First-principles data

| crystal | space group | case | method | theoretical direct band gap [eV] | direction-averaged hole mass m_h (harmonic mean) [m_e] | E_strained − E_unstrained [meV atom⁻¹] | mean in-plane stress (negative in compression) [GPa] |
|---|---|---|---|---|---|---|---|
| LiCd2GaS4 (lithium cadmium gallium sulfide) | I-4, No. 82 | (001)-plane biaxial strain: +1.5% | hybrid DFT (HSE06) | 2.929 | 0.639 | 1.909 | 0.918 |